Computed values

N1 Ti2 Zn1 [#194], S_N center, 1 out of 8 by PBEsol → substitution energy E_sub 2.49 eV
Si3 Ta5 [#69], Co_Si center (site 1 of 3), 1 out of 12 by PBEsol (remark: doubtful) → substitution energy E_sub 1.64 eV